DFT results

1. Rb2K2BeAs2(11-20) surface [R-3m], 8.5 Å film: r²SCAN+D4+SOC (remark: doubtful: it includes the strain energy of another functional's geometry) specific surface energy 0.36 J/m^2